Relaxed structures from a DFT study of atomic H adsorbed on Al/Ir-terminated IrAl(110) precovered with 11.7 F per nm²

They can include metastable forms and reference structures, such as a clean host or a free molecule. Learned potentials proposed many of the starting structures, and made any amorphous part.

A slab (Al32F12HIr32), relaxed in rev-vdW-DF2 with the first 32 atoms held:
77
Lattice="10.4141 0 0 -3.4714 9.8185 0 0 0 22.5" pbc="T T F"
Ir 0.868 1.227 6
Al 3.471 1.227 6
Ir 6.075 1.227 6
Al 8.678 1.227 6
Al 0 3.682 6
Ir 2.603 3.682 6
Al 5.207 3.682 6
Ir 7.81 3.682 6
Ir -0.868 6.136 6
Al 1.736 6.136 6
Ir 4.339 6.136 6
Al 6.943 6.136 6
Al -1.736 8.591 6
Ir 0.868 8.591 6
Al 3.471 8.591 6
Ir 6.075 8.591 6
Al 0 0 8.126
Ir 2.603 0 8.126
Al 5.207 0 8.126
Ir 7.81 0 8.126
Ir -0.868 2.455 8.126
Al 1.736 2.455 8.126
Ir 4.339 2.455 8.126
Al 6.943 2.455 8.126
Al -1.736 4.909 8.126
Ir 0.868 4.909 8.126
Al 3.471 4.909 8.126
Ir 6.075 4.909 8.126
Ir -2.603 7.364 8.126
Al 0 7.364 8.126
Ir 2.603 7.364 8.126
Al 5.207 7.364 8.126
Ir 0.831 1.226 10.198
Al 8.678 1.209 10.231
Al 3.425 1.255 10.159
Ir 2.566 3.697 10.197
Al 5.18 3.671 10.206
Ir 7.83 3.657 10.225
Al 1.747 6.144 10.197
Ir 4.367 6.126 10.176
Al 6.928 6.132 10.202
Al 3.513 8.589 10.19
Ir 6.133 8.563 10.211
Ir 6.086 1.237 10.268
Al 0.029 3.648 10.283
Ir -0.861 6.148 10.279
Al -1.726 8.601 10.325
Ir 0.863 8.604 10.267
Ir 4.277 2.42 12.112
Ir 5.983 4.898 12.105
Ir 2.818 7.3 12.136
Ir 2.695 0.164 12.202
Ir 0.96 4.956 12.162
Ir 7.734 7.231 12.235
Ir 4.499 9.63 12.179
Ir -0.81 2.349 12.314
Al -1.599 4.698 12.441
Al 5.321 0.007 12.551
Al 7.053 2.33 12.624
Al 0.008 7.593 12.611
Al -3.416 9.704 12.574
Al 3.652 5.06 12.973
F 2.339 4.158 13.726
F 6.269 1.045 13.78
H 9.098 2.654 13.835
F 6.786 3.6 13.827
F 8.38 5.702 13.792
F 0.299 6.361 13.827
F 1.278 8.636 13.792
F 2.34 1.51 14.013
F 6.35 7.456 13.962
Al 4.601 7.582 13.981
Al 0.662 1.923 14.324
F 0.232 0.158 14.414
F 4.275 5.858 14.532
F 4.103 8.575 15.221
F 0.486 2.729 15.753

A slab (Al32F12HIr32), relaxed in rev-vdW-DF2 with the first 32 atoms held:
77
Lattice="10.4141 0 0 -3.4714 9.8185 0 0 0 22.5" pbc="T T F"
Ir 0.868 1.227 6
Al 3.471 1.227 6
Ir 6.075 1.227 6
Al 8.678 1.227 6
Al 0 3.682 6
Ir 2.603 3.682 6
Al 5.207 3.682 6
Ir 7.81 3.682 6
Ir -0.868 6.136 6
Al 1.736 6.136 6
Ir 4.339 6.136 6
Al 6.943 6.136 6
Al -1.736 8.591 6
Ir 0.868 8.591 6
Al 3.471 8.591 6
Ir 6.075 8.591 6
Al 0 0 8.126
Ir 2.603 0 8.126
Al 5.207 0 8.126
Ir 7.81 0 8.126
Ir -0.868 2.455 8.126
Al 1.736 2.455 8.126
Ir 4.339 2.455 8.126
Al 6.943 2.455 8.126
Al -1.736 4.909 8.126
Ir 0.868 4.909 8.126
Al 3.471 4.909 8.126
Ir 6.075 4.909 8.126
Ir -2.603 7.364 8.126
Al 0 7.364 8.126
Ir 2.603 7.364 8.126
Al 5.207 7.364 8.126
Al 3.466 1.239 10.196
Ir 6.037 1.236 10.209
Al 8.653 1.239 10.19
Ir 2.555 3.695 10.218
Ir 7.756 3.683 10.201
Ir -0.855 6.133 10.168
Al 1.76 6.137 10.187
Ir 4.369 6.142 10.215
Al 6.935 6.135 10.22
Ir 0.911 8.576 10.203
Al 3.484 8.594 10.236
Ir 0.847 1.231 10.254
Al -0.01 3.673 10.257
Al 5.172 3.665 10.271
Al -1.681 8.588 10.257
Ir 6.132 8.587 10.278
Ir 0.838 5.052 12.15
Ir 2.586 7.312 12.147
Ir 7.707 0.151 12.172
Ir 9.351 2.482 12.19
Ir 4.143 2.559 12.217
Ir 6.044 4.904 12.167
Ir -2.519 7.275 12.231
Ir -0.755 9.815 12.192
Al 8.655 4.855 12.365
Al 5.159 7.487 12.514
Al -3.35 9.781 12.513
Al 1.628 2.511 12.629
Al 5.23 0.039 12.777
H -1.894 6.471 13.523
F 0.485 1.299 13.735
F 6.006 8.811 13.69
F 2.854 5.757 13.837
F 5.272 6.283 13.799
Al 7.276 2.084 13.859
F 0.278 6.37 13.916
Al -0.289 8.039 13.925
F 5.499 1.544 13.981
F 6.97 3.821 13.96
Al 3.503 4.158 14.058
F 1.454 8.697 14.208
F 1.849 3.389 14.267
F 8.008 1.554 15.252
F -1.095 8.387 15.337
F 4.359 3.95 15.456

A slab (Al32F12HIr32), relaxed in rev-vdW-DF2 with the first 32 atoms held:
77
Lattice="10.4141 0 0 -3.4714 9.8185 0 0 0 22.5" pbc="T T F"
Ir 0.868 1.227 6
Al 3.471 1.227 6
Ir 6.075 1.227 6
Al 8.678 1.227 6
Al 0 3.682 6
Ir 2.603 3.682 6
Al 5.207 3.682 6
Ir 7.81 3.682 6
Ir -0.868 6.136 6
Al 1.736 6.136 6
Ir 4.339 6.136 6
Al 6.943 6.136 6
Al -1.736 8.591 6
Ir 0.868 8.591 6
Al 3.471 8.591 6
Ir 6.075 8.591 6
Al 0 0 8.126
Ir 2.603 0 8.126
Al 5.207 0 8.126
Ir 7.81 0 8.126
Ir -0.868 2.455 8.126
Al 1.736 2.455 8.126
Ir 4.339 2.455 8.126
Al 6.943 2.455 8.126
Al -1.736 4.909 8.126
Ir 0.868 4.909 8.126
Al 3.471 4.909 8.126
Ir 6.075 4.909 8.126
Ir -2.603 7.364 8.126
Al 0 7.364 8.126
Ir 2.603 7.364 8.126
Al 5.207 7.364 8.126
Ir 0.864 1.232 10.222
Al 3.468 1.215 10.192
Ir 6.062 1.224 10.209
Al 8.69 1.231 10.187
Ir 2.594 3.676 10.213
Al 5.196 3.671 10.204
Ir 7.782 3.698 10.186
Al 1.764 6.13 10.198
Ir 4.374 6.111 10.21
Ir -0.87 6.157 10.19
Ir 6.093 8.573 10.21
Al 0.004 3.687 10.266
Al 6.932 6.135 10.258
Al -1.765 8.597 10.277
Ir 0.843 8.587 10.275
Al 3.494 8.612 10.268
Ir 4.321 2.449 12.102
Ir 2.612 0.053 12.168
Ir 7.851 0.192 12.202
Ir 9.376 2.479 12.193
Ir 6.028 4.789 12.171
Ir 0.969 4.984 12.209
Ir 2.702 7.233 12.18
Al 8.66 4.907 12.342
Ir 7.805 7.335 12.313
Al 1.875 9.806 12.523
Al 1.645 2.642 12.59
Al 5.188 7.336 12.565
Al -0.092 7.468 12.684
F 1.515 1.232 13.66
F 0.961 8.677 13.746
F 9.551 0.252 13.784
H -2.304 6.888 13.848
F 2.995 3.316 13.88
F 6.903 3.629 13.942
Al 2.985 5.175 13.887
F 4.749 5.212 13.923
F 0.059 6.198 13.918
F 5.434 1.329 13.957
Al 7.191 1.901 14.002
Al 6.942 8.63 14.271
F 5.381 7.715 14.387
F 2.46 5.646 15.385
F 7.75 1.534 15.515
F -2.632 8.8 15.681

A slab (Al32F12HIr32), relaxed in rev-vdW-DF2 with the first 32 atoms held:
77
Lattice="10.4141 0 0 -3.4714 9.8185 0 0 0 22.5" pbc="T T F"
Ir 0.868 1.227 6
Al 3.471 1.227 6
Ir 6.075 1.227 6
Al 8.678 1.227 6
Al 0 3.682 6
Ir 2.603 3.682 6
Al 5.207 3.682 6
Ir 7.81 3.682 6
Ir -0.868 6.136 6
Al 1.736 6.136 6
Ir 4.339 6.136 6
Al 6.943 6.136 6
Al -1.736 8.591 6
Ir 0.868 8.591 6
Al 3.471 8.591 6
Ir 6.075 8.591 6
Al 0 0 8.126
Ir 2.603 0 8.126
Al 5.207 0 8.126
Ir 7.81 0 8.126
Ir -0.868 2.455 8.126
Al 1.736 2.455 8.126
Ir 4.339 2.455 8.126
Al 6.943 2.455 8.126
Al -1.736 4.909 8.126
Ir 0.868 4.909 8.126
Al 3.471 4.909 8.126
Ir 6.075 4.909 8.126
Ir -2.603 7.364 8.126
Al 0 7.364 8.126
Ir 2.603 7.364 8.126
Al 5.207 7.364 8.126
Ir 0.811 1.248 10.218
Al 3.454 1.22 10.221
Ir 6.047 1.224 10.214
Al 8.655 1.208 10.248
Al -0.002 3.709 10.228
Ir 2.583 3.673 10.192
Al 5.199 3.667 10.174
Ir 7.817 3.697 10.205
Ir 4.376 6.116 10.217
Ir -0.866 6.166 10.182
Al -1.763 8.616 10.22
Ir 0.889 8.577 10.234
Al 3.492 8.599 10.217
Ir 6.078 8.568 10.213
Al 1.771 6.123 10.262
Al 6.934 6.135 10.296
Ir 4.261 2.531 12.115
Ir 9.464 2.484 12.142
Ir 2.535 0.013 12.182
Ir 7.69 0.114 12.207
Ir 5.992 4.759 12.155
Ir 0.795 4.979 12.182
Ir 2.78 7.308 12.2
Ir -2.505 7.348 12.321
Al 8.608 4.978 12.512
Al 0.069 7.364 12.475
Al 5.174 0.016 12.583
Al 1.625 2.274 12.665
Al 5.362 7.451 12.742
F 0.964 8.424 13.741
F 0.257 1.448 13.844
F 1.678 3.657 13.758
F 4.133 4.334 13.805
F 5.723 9.098 13.823
F 6.495 3.349 13.851
F 8.891 3.961 13.905
H 7.754 7.223 13.932
Al -2.876 9.425 13.867
Al 7.019 1.705 14.029
Al 3.45 5.891 14.132
F 5.312 1.033 14.164
F 5.053 6.695 14.43
F 7.838 1.428 15.438
F -2.307 9.256 15.416
F 2.466 6.014 15.455

A slab (Al32F12Ir32), relaxed in rev-vdW-DF2 with the first 32 atoms held:
76
Lattice="10.4141 0 0 -3.4714 9.8185 0 0 0 22.5" pbc="T T F"
Ir 0.868 1.227 6
Al 3.471 1.227 6
Ir 6.075 1.227 6
Al 8.678 1.227 6
Al 0 3.682 6
Ir 2.603 3.682 6
Al 5.207 3.682 6
Ir 7.81 3.682 6
Ir -0.868 6.136 6
Al 1.736 6.136 6
Ir 4.339 6.136 6
Al 6.943 6.136 6
Al -1.736 8.591 6
Ir 0.868 8.591 6
Al 3.471 8.591 6
Ir 6.075 8.591 6
Al 0 0 8.126
Ir 2.603 0 8.126
Al 5.207 0 8.126
Ir 7.81 0 8.126
Ir -0.868 2.455 8.126
Al 1.736 2.455 8.126
Ir 4.339 2.455 8.126
Al 6.943 2.455 8.126
Al -1.736 4.909 8.126
Ir 0.868 4.909 8.126
Al 3.471 4.909 8.126
Ir 6.075 4.909 8.126
Ir -2.603 7.364 8.126
Al 0 7.364 8.126
Ir 2.603 7.364 8.126
Al 5.207 7.364 8.126
Ir 0.816 1.242 10.213
Ir 6.036 1.231 10.218
Al 0 3.692 10.226
Ir 2.582 3.67 10.2
Al 5.204 3.675 10.172
Ir 7.826 3.693 10.199
Ir -0.838 6.139 10.174
Ir 4.378 6.118 10.212
Al -1.769 8.607 10.192
Ir 0.877 8.584 10.237
Al 3.477 8.6 10.211
Ir 6.054 8.579 10.219
Al 3.451 1.22 10.255
Al 8.652 1.213 10.258
Al 1.783 6.127 10.268
Al 6.949 6.149 10.278
Ir 4.294 2.57 12.135
Ir 6.026 4.79 12.144
Ir 7.671 0.104 12.204
Ir 9.468 2.485 12.152
Ir 0.789 4.972 12.181
Ir 2.795 7.306 12.203
Ir -2.47 7.413 12.221
Ir -0.991 9.789 12.203
Al 8.611 5 12.5
Al 0.104 7.353 12.487
Al 5.142 0.048 12.595
Al 1.663 2.291 12.633
Al 5.364 7.411 12.695
F 1.007 8.421 13.735
F 6.471 3.336 13.843
F 1.61 3.642 13.77
F 4.038 4.217 13.827
F 5.758 9.002 13.799
F 0.196 1.469 13.908
F 8.861 3.977 13.894
Al -2.89 9.516 13.92
Al 7.019 1.699 14.029
Al 3.46 5.828 14.1
F 5.322 1.016 14.202
F 5.107 6.569 14.361
F 7.875 1.424 15.418
F 2.509 6.028 15.439
F -2.392 9.082 15.438
